Calculated properties

When Sc4Sb3Se in Pmm2 is calculated with SevenNet-l3i5 (machine-learned potential), the Hill shear modulus is 31.13 GPa, the VRH-averaged elastic modulus E is 81.21 GPa, the Poisson's ratio from the Hill-averaged bulk and shear moduli is 0.304, the aggregate compressional wave velocity V_P is 4.595 km s⁻¹, the polycrystalline transverse sound velocity is 2.436 km s⁻¹ and the Debye temperature from elastic constants is 278.3 K.
We ran r²SCAN on cesium rubidium gallium fluoride (Cs2RbGaF6) in C2/m, #12 and found that its Hill shear modulus is 17.02 GPa, its VRH-averaged elastic modulus E is 44.60 GPa, its maximum zone-centre vibrational frequency of the computational cell is 531.9 cm-1, its energy relative to the composition-weighted average of Rb3GaF6 and Cs3GaF6 in their P-1 forms is -28.50 meV atom⁻¹, its Poisson's ratio from the Hill-averaged bulk and shear moduli is 0.310 and its aggregate compressional wave velocity V_P is 3.656 km s⁻¹.
We ran PET-MAD-S 1.6 (machine-learned potential) on ScRhPt2 in P4/mmm and found that its Hill shear modulus is 90.85 GPa, its VRH-averaged elastic modulus E is 233.8 GPa, its C11 is 267.9 GPa, its C12 is 128.0 GPa, its C13 is 147.1 GPa and its C33 is 267.2 GPa.
When the Nb-Rh-Pd compound NbRh2Pd in P4/mmm, #123 is calculated with PET-OMAD-S (machine-learned potential), the Hill shear modulus is 126.4 GPa, the VRH-averaged elastic modulus E is 323.0 GPa, the C11 is 366.7 GPa, the C12 is 178.5 GPa, the C13 is 178.7 GPa and the C33 is 380.6 GPa.
When calcium tin nitride (CaSn2N2) in R-3m, #166 is calculated with SevenNet-l3i5+D3(BJ) (machine-learned potential) (remark: doubtful: it relaxed to a cell whose proportions differ from the given one's by over 8%), the Hill shear modulus is 21.95 GPa, the VRH-averaged elastic modulus E is 60.90 GPa, the C11 is 164.2 GPa, the C12 is 74.93 GPa, the C13 is 58.38 GPa and the C33 is 117.1 GPa.
We ran MACE-MPA-0 (machine-learned potential) on lithium calcium phosphide (LiCaP) in P63/mmc, #194 and found that its Hill shear modulus is 35.31 GPa, its VRH-averaged elastic modulus E is 84.29 GPa, its C11 is 105.0 GPa, its C12 is 27.29 GPa, its C13 is 21.43 GPa and its C33 is 70.76 GPa.
We ran PET-OMAD-S (machine-learned potential) on CuAl2AsS2 in I-4m2 and found that its Hill shear modulus is 32.54 GPa, its VRH-averaged elastic modulus E is 86.08 GPa, its C11 is 139.3 GPa, its C12 is 42.67 GPa, its C13 is 65.89 GPa and its C33 is 101.5 GPa.
We ran r²SCAN on wurtzite beryllium telluride and found that its Hill shear modulus is 42.22 GPa, its VRH-averaged elastic modulus E is 102.4 GPa, its C11 is 120.6 GPa, its C12 is 34.26 GPa, its C13 is 21.37 GPa and its C33 is 140.2 GPa.
We ran MACE-MPA-0 (machine-learned potential) on barium cerium selenide (BaCe2Se3) in P-3m1, #164 and found that its Hill shear modulus is 31.10 GPa, its VRH-averaged elastic modulus E is 78.00 GPa, its C11 is 90.47 GPa, its C12 is 24.28 GPa, its C13 is 40.99 GPa and its C33 is 82.83 GPa.
When BaSr2Ca3As6 in R32 is calculated with DFT-LDA, the Hill shear modulus is 28.22 GPa, the VRH-averaged elastic modulus E is 70.96 GPa, the maximum zone-centre vibrational frequency of the computational cell is 233.2 cm-1, the energy relative to the composition-weighted average of BaCaAs2 and SrCaAs2 in their P-6m2 forms is 6.734 meV atom⁻¹, the Poisson's ratio from the Hill-averaged bulk and shear moduli is 0.257 and the aggregate compressional wave velocity V_P is 4.422 km s⁻¹.
We ran DFT-LDA on strontium hexafluorozirconate in Fm-3m, #225 and found that its Hill shear modulus is 19.67 GPa, its VRH-averaged elastic modulus E is 53.21 GPa, its C11 is 163.3 GPa, its C12 is 8.56 GPa and its C44 is 3.79 GPa.
We ran MACE-MPA-0 (machine-learned potential) on RuPdNi2Ge2 in P4mm and found that its Hill shear modulus is 45.97 GPa, its VRH-averaged elastic modulus E is 126.4 GPa, its C11 is 200.1 GPa, its C12 is 175.1 GPa, its C13 is 123.8 GPa and its C33 is 269.6 GPa.